Computed values

Task: estimate the LDA result for Cd-alloyed BaZrO$_{3}$ perovskite with 1 Cd on the Ba sublattice per 8 formula units (unstressed, Pm symmetry, axes ordered a ≤ b ≤ c (pseudocubic)) (remark: the same calculation in r2SCAN+rVV10 missed its lab check; the cell is polar, so this may be a frozen ferroelectric's response).
Answer: ω$_{soft}$ (E ∥ a) 189 cm⁻¹, soft-mode frequency (E ∥ b) 133 cm⁻¹, wavenumber of the soft transverse optical phonon polarised along c 211 cm⁻¹, fractional soft-mode contribution to ε$_{ion}$ along a 0.12, Δε$_{soft}$/ε$_{ion}$ along b 0.12 and ratio of the soft-mode dielectric strength to the ionic permittivity along c 0.30

Task: estimate the r2SCAN+rVV10 result for H2Se adsorbed on bare monoclinic HfO2(-111) (coverage 0.76 per nm², intact) (remark: at best metastable, as a reacted form is lower in r2SCAN+rVV10).
Answer: net QTAIM charge of the adsorbate 0.05 e and adsorption-induced change in vacuum level, ΔE$_{vac}$ -0.28 eV

Q: What does DD-RSH-CAM give for $\mathrm{Ag_{Al}}$ in cubic Al$_{3}$GaP$_{4}$ [P$\bar{4}$3m] (atomically ordered alloy)?
A: The closest silver–phosphorus distance, charge state +1 is 2.51 angstrom, the off-center displacement of Ag (charge state +1) is 0.01 angstrom, the closest silver–phosphorus distance, charge state 0 is 2.46 angstrom, the off-center displacement of Ag (charge state 0) is 0.06 angstrom, the closest silver–phosphorus distance, charge state -1 is 2.47 angstrom and the off-center displacement of Ag (charge state -1) is 0.02 angstrom.

Q: What does ωB97M-V//ωB97X-D3(BJ) give for Cu(acac) + SiH$_{2}$Cl$_{2}$ → CuH(SiHCl$_{2}$)(acac) (oxidative addition, gas phase) (acac: acetylacetonate) (remark: this method missed its lab check on transition metals' reaction enthalpies; a species has a lower, rearranged form; a species is a high-lying triplet, not what would really form)?
A: The enthalpy of reaction at 298 K is 190.5 kJ mol⁻¹, the reaction free energy ΔG at 100 °C and 1 bar is 243.9 kJ mol⁻¹, the reaction free energy ΔG at 200 °C and 1 bar is 259.5 kJ mol⁻¹, the reaction free energy ΔG at 300 °C and 1 bar is 275.0 kJ mol⁻¹ and the reaction free energy ΔG at 400 °C and 1 bar is 290.4 kJ mol⁻¹.

Q: What does HSE06-D3//r2SCAN+rVV10 give for MeOH adsorbed on bare monoclinic ZrO2(001) (coverage 0.93 per nm², reacted: split into CH3O (on Zr) and H (on O), 1 O-H bond opened) (remark: the surface is metastable, as it has a lower form; other products may be lower)?
A: The energy of reactive adsorption from the gas phase, negative for exothermic adsorption is -2.42 eV.

Task: estimate the TASK on r2SCAN geometries result for AlN (P63mc) with Sb on 2.78% of the N sites (1.3×10²¹ cm⁻³) (periodic array of neutral dopants, at the undoped r2SCAN lattice, no spin-orbit coupling) (remark: not checked against measurements).
Answer: ΔE$_{VBM}$ (doped minus undoped, host cores aligned) -0.172 eV, remaining spectral weight at the top of the valence band 84 %, proportion of the VBM wavefunction residing on Sb 1.8 %, change in CBM energy due to doping, with the host atom cores as reference -0.121 eV, Bloch character retained by the conduction band edge 82 % and percentage contribution of antimony to the conduction band minimum (CBM) 0.8 %

Q: What does GGA-PBEsol give for the band of the rock of NH2 bonded to Hf (one mode per cell) at the reacting site after the step N-Hf(NH2)(NEtMe)2* + NH3 → N-Hf(NH2)2(NEtMe)* + HNEtMe (earlier: Hf(NEtMe)4 binds at N-H and loses NEtMe as HNEtMe, then NH3 replaces the grafted group's NEtMe with NH2, releasing HNEtMe) on β-Si3N4(0001) with 6.0 NH2 and 6.0 NH per nm² (1.5 nm² cell) (remark: not checked against measurements; the product may have lower forms; less sure, as it couples to atoms that were held)?
A: The out-of-plane IR intensity per cell is 1.0 km/mol.

Task: estimate the r²SCAN result for a Si dangling bond (backed by three Si, a model of the Pb1 centre) near the interface of (001) silicon with a SiO$_{2}$ overlayer (0.6 Å into the Si from interface 2, total charge -1, reaction: Si-H → bare Si + H in a nearby bond) (remark: one path at one site in one model; more than one step, with one saddle converged; the same calculation in HSE06 missed its lab check).
Answer: energy of the transition state relative to the neutral passivated site alone and an electron at the conduction edge of Si 2.81 eV

Task: estimate the HSE06 ΔSCF result for an O atom (bonded to 3 Al at 1.79 to 1.83 Å; 3.2 Å from the defect's centre; 2.9 Å into the amorphous Al2O3 from the interface at the Ga face (0001) of Al0.25Ga0.75N) at a Ga dangling bond (backed by three N) with added F (charge 0; 0.2 Å into the Al0.25Ga0.75N from the interface at the Ga face (0001) of Al0.25Ga0.75N) in a stack of Al$_{2}$O$_{3}$ film on the Al$_{0.25}$Ga$_{0.75}$N(0001) substrate (remark: atoms' shifts narrowly missed their lab check; one small model of the interface; the glass has partly ordered).
Answer: O 1s binding energy shift relative to the average inside the defect-free amorphous Al$_{2}$O$_{3}$ 0.03 eV

Task: estimate the rev-vdW-DF2 on r2SCAN+rVV10 geometries result for one Ar atom in amorphous Na2Si2O5 (at one cell's lowest site, centred 2.63 Å from the nearest atom of the undisturbed glass, closest contact Ar to Na 2.80 Å) (remark: not checked against measurements; a learned potential made the glass).
Answer: solution energy (relative to the free gas, negative if bound) 0.20 eV

Task: estimate the HSE06 on r2SCAN geometries result for a Zn atom (neighbours O at 1.94, 1.98 and 1.99 Å; H at 1.64 Å; nearest metal Zn at 2.80 Å; 1.64 Å from the defect) at an O vacancy holding one H (charge -1; as H on metal; the missing O was bonded to 1 In and 3 Zn; nearest metals Zn at 1.9 Å, Zn at 2.0 Å, Zn at 2.1 Å, In at 2.2 Å and Zn at 3.1 Å) in amorphous indium-zinc oxide (1:3 In:Zn) (remark: such values missed their lab check; a learned potential made the glass; it may ionize in a larger cell; metals trap two of the electrons, and in HSE06 such forms are almost never as stable as charge +1).
Answer: ⁶⁷Zn quadrupolar coupling constant C_Q -16.0 MHz and EFG tensor asymmetry 0.15

Task: estimate the r2SCAN+rVV10 result for Zr_1 on monolayer MoSe$_{2}$.
Answer: adatom–Se bond length (shortest) at the lowest-barrier diffusion transition state 2.68 angstrom, elevation above the unadsorbed surface's outermost atom at the activated state of the easiest hop 2.09 angstrom, Bader charge at the saddle point of the lowest-barrier hop 0.76 e and adatom spin moment magnitude (Hirshfeld) at the lowest-barrier hopping saddle point 2.66 μ_B

Q: What does HSE06 at r2SCAN's lattice give for the ($\mathrm{N_{O}}$–$\mathrm{V_{O}}$) defect complex in ZnO (charge +1, Cs symmetry, local vibrational mode: the 2nd highest of 3 found about its light atoms) (remark: its lab check passed, but had no case like this; may lie within the host's longitudinal optical band)?
A: The harmonic vibrational wavenumber is 621 cm⁻¹.

Q: What does rev-vdW-DF2//r2SCAN+rVV10 give for the reaction Cl(g) + H* → HCl(g) (abstraction by a radical) at a surface C atom on H-covered diamond(110) (1.07 nm² cell) (remark: not checked against measurements; the surface has already gained unpaired spins)?
A: The E$_{ads}$ before reaction (negative = bound) is -1.38 eV.

Task: estimate the PBEsol with spin-orbit coupling result for an SnS-type monolayer of Sn2SSe (Sn and S above, Sn and Se below) (relaxed from a polar start) (remark: not checked against measurements).
Answer: VBM w.r.t. upper vacuum, at 0.80 ΓX from Γ -4.251 eV and conduction band edge at a fraction 0.84 of the path from Γ to Y with respect to the vacuum level above the slab -3.436 eV

Task: estimate the RPBE//rev-vdW-DF2 result for cyclo[CH$_{2}$CH$_{2}$CH$_{2}$CH$_{2}$CH$_{2}$]_ads → cyclo[CH$_{2}$CH$_{2}$CH$_{2}$CH$_{2}$CH]_ads + H_ads at the rhodium (100) surface.
Answer: E$_{TS}$ relative to the gas-phase reactant 0.98 eV

Task: estimate the r2SCAN+rVV10//rev-vdW-DF2 result for the elementary step Al(CH$_{3}$)$_{2}$Cl* → Al(CH$_{3}$)$_{2}$* + Cl* on D0₂₃-type ZrAl$_{3}$(110) with Al termination (remark: the same calculation in rev-vdW-DF2 missed its lab check).
Answer: activation energy from the adsorbed reactant 0.15 eV and E$_{TS}$ relative to the gas-phase reactant -1.47 eV

Task: estimate the r2SCAN+rVV10 result for fluorinated anatase TiO2(101), with 5.2 terminal F and 5.2 bridging F per nm², after adsorbing 1.7 HF per nm² (1.16 nm^2 surface supercell) (remark: a rebuilt layer, which a real surface needn't reach; from a provisional projection).
Answer: mean back-bond ICOHP before the modification step for surface titanium that takes up 1 added F (only bonds to fluorine and oxygen that remain intact) -4.16 eV and mean ICOHP of the unbroken Ti–F and Ti–O backbonds after surface modification (surface Ti bound to 1 of the added F atoms) -4.38 eV

Task: estimate the r²SCAN result for an O atom (bonded to 2 In and 2 Ga at 1.85 to 2.63 Å) in amorphous In-Ga oxide (In:Ga = 1:2) (defect-free, quenched sample 6) (remark: such values missed their lab check; a learned potential made the glass).
Answer: C_Q(¹⁷O) 3.94 MHz and EFG tensor asymmetry 0.88

Task: estimate the RPBE on r2SCAN geometries result for Be diffusion by exchange with a vacancy in hexagonal Ru [P6$_{3}$/mmc] (replacing ruthenium, with a ruthenium-site vacancy as its partner) (remark: not checked against measurements).
Answer: 3D migration barrier 1.49 eV, maximum saddle-point energy of the dopant-moving jumps, with the lowest dopant–vacancy pair as zero 0.65 eV and impurity–vacancy binding energy (positive if attractive) 0.17 eV

Task: estimate the r²SCAN result for cubic GaSb [F$\bar{4}$3m] ([100] compression with full transverse and shear relaxation) (remark: on a coarse k-mesh that may miss the band edges).
Answer: band gap at the r2SCAN maximum stress 0.00 eV

Q: What does r2SCAN ΔSCF on r2SCAN+rVV10 geometries give for a surface Si atom (bonded to Si and 2 Ge, and to Si of the adsorbate; 1.6 Å below the adsorbate-free surface's top heavy atom) beside reacted Si2H6 (split into SiH3 (on Si) and H4OSi (with OH from the slab, with no bond to the surface)) on dimer-reconstructed Si$_{0.5}$Ge$_{0.5}$(100) bearing OH on Si and H on Ge in all dimers, in an alternating left-right pattern along the row (at a coverage of 0.82/nm²) (remark: its lab check passed, but had no case like this; one random arrangement of the alloy; other products may be lower)?
A: The Si 2p3/2 BE (vs. E$_{vac}$ of the adsorbate-free surface, one-point calibration to experiment) is 103.67 eV, the Si 2p3/2 CLS relative to the substrate component is 0.04 eV, the ΔBE_initial(Si 2p3/2) vs. substrate peak is -0.08 eV and the final-state (screening) contribution to the Si 2p3/2 binding energy shift from the substrate line is 0.12 eV.

Q: What does r2SCAN molecular dynamics give for the recoil ejection of F from the surface of F-modified W(110) (28.3 F nm⁻² added to the bare surface) (outward normal impulse on an outermost fluorine atom bound to 1 surface tungsten atom, recoil energy 6.796 eV, one trajectory in a 0.85 nm² simulation cell at 0 K)?
A: The height gained by the fluorine atom after 6.84 fs is 0.53 angstrom, the height gained by the fluorine atom after 15.42 fs is 1.06 angstrom, the height gained by the fluorine atom after 26.8 fs is 1.59 angstrom, the height gained by the fluorine atom after 38.49 fs is 2.03 angstrom and the height gained by the fluorine atom after 54.56 fs is 2.56 angstrom.

Q: What does r²SCAN give for Zr on Ta's site in amorphous TaC (mean over sites) (remark: a learned potential made the glass)?
A: The QTAIM charge of Zr is 1.71 e, the V$_{B}$(Zr) is 12.8 Å³, the atomic magnetic moment of Zr is 0 μ_B and the NN distance around Zr is 2.26 angstrom.